{"compound": "α-Ga2O3 (R-3c) with Ta/(Ta+Ga) = 3.12% (1.3×10²¹ cm⁻³)", "system": "periodic array of neutral dopants, undoped r2SCAN lattice, site symmetry 1, no SOC", "method": "LAK on r²SCAN geometries", "remark": "not checked against measurements; another form is close in energy, and other methods may prefer it", "CBM weight on Ta [%]": 2.4, "CBM exchange splitting ΔEex (minority − majority) [eV]": 0.022}
{"compound": "HfO2", "space_group": "Pca21", "system": "C on O's site next to Y on Hf's site, in its lowest form at each charge", "method": "HSE06", "remark": "the supercell may bias an open shell's anisotropy; its two charges lie on unlike sites or axes; not checked against measurements", "ε(+1/0) − E_VBM at ΔV/V = -1.5% (hydrostatic) [eV]": 3.257, "ε(+1/0) − E_VBM at ΔV/V = +1.5% (hydrostatic) [eV]": 3.296, "defect level E(+1/0) − Ev, (001) biaxial strain of +2% [eV]": 3.057, "thermodynamic transition level ε(+1/0) relative to the valence band maximum, uniaxial stress along [100] giving +1% strain [eV]": 3.162}